First-principles data

crystal & space group & case & theory & remark & result & experiment \\
\hline
phenacite-type Ge3N4 & - & Ta_{Ge} defect, 1 in 12 & LDA & doubtful: it includes the strain energy of another functional's geometry & substitutional energy -0.39 eV & - \\
monoclinic SbTeTi & No. 12 & V_{Sb} (q = 0) defect, 30-atom cell, from the pure elements & GGA-PBEsol & - & defect formation enthalpy ΔHf 1.25 eV & - \\
(1 1 0)-oriented orthorhombic CoFe3Mn surface & No. 44 & 4.0 Å film & MEAM (force field) & - & surface energy 1.88 J/m2 & - \\
triclinic Ga2HgS2Se2 & No. 1 & Al_{Hg} defect, 1 in 5 & r²SCAN & - & calculated largest eigenvalue gap in the neighborhood of the Fermi level 1.677 eV; calculated highest occupied to lowest unoccupied eigenvalue gap 0.000 eV & - \\
beta-BiNbO4 & - & Be_{Bi} defect (6-fold site), 1 in 4 & DD-r²SCANH & - & calculated highest occupied to lowest unoccupied eigenvalue gap 1.200 eV & - \\
Sb4Te3 & R-3m & Hf substituting for Sb (6-fold site), 1 in 16 & r²SCAN & - & lattice parameter along the a axis 4.307 Å; mean dopant–neighbour distance over the 6 closest atoms 2.916 Å; change in average atomic volume 0.438 % & - \\
tetragonal Co2CrGa & No. 123 & - & HSE & - & density of electronic states g(E) within roughly 0.4 eV on either side of the Fermi level 0.460 states/eV per atom & - \\
triclinic C3Cu2S3 & No. 2 & Ir_{Cu} defect (site 1 of 3), 1 in 8 & LDA & - & density of electronic states g(E) within roughly 0.4 eV on either side of the Fermi level 0.231 states/eV per atom & - \\
tetragonal CCrFe2Ga & No. 123 & - & GGA-PBEsol & - & density of electronic states g(E) within roughly 0.4 eV on either side of the Fermi level 0.879 states/eV per atom; spin polarization near EF -12.29 %; highest spin magnetic moment among all atomic sites 1.046 μ_B & - \\
Cd3HgZn4S8 & Pm & In substituting for Cd (site 3 of 3), 1 in 6 & LDA & - & calculated largest eigenvalue gap in the neighborhood of the Fermi level 0.730 eV; calculated highest occupied to lowest unoccupied eigenvalue gap 0.000 eV & - \\
monoclinic Mo4Se3Te5 & No. 6 & V_{Se} (q = 0) defect (site 2 of 3), 24-atom cell & r²SCAN+rVV10 & - & mean outward relaxation of the nearest neighbours around the defect -0.053 Å; largest atomic shift in the host crystal 0.091 Å & - \\
monoclinic AlAu2Zn2 & No. 13 & Ge_{Al} defect, 1 in 6 & r²SCAN & - & density of electronic states g(E) within roughly 0.4 eV on either side of the Fermi level 0.276 states/eV per atom & - \\
(11-20)-oriented trigonal Al4AsP3 surface & No. 156 & 5.8 Å film & HSE & - & calculated band-gap energy 1.94 eV & - \\
(1 1 0)-oriented rock-salt SSr surface & No. 225 & 6.3 Å film & HSE & - & calculated direct band gap 2.218 eV & bulk SSr (NaCl type, Fm-3m): smallest direct gap = 4.83 eV (single crystal, 2 K, direct gap at X point) \\
cubic antiperovskite Ca3GeO & - & Ba_{Ca} defect, 1 in 21 & AM05 & doubtful: it includes the strain energy of another functional's geometry & substitutional energy 0.91 eV & - \\
trigonal Ga2Mn2Se5 & No. 164 & sheet, 1 layer & r²SCAN & not the ground state & highest spin magnetic moment among all atomic sites 4.525 μ_B & - \\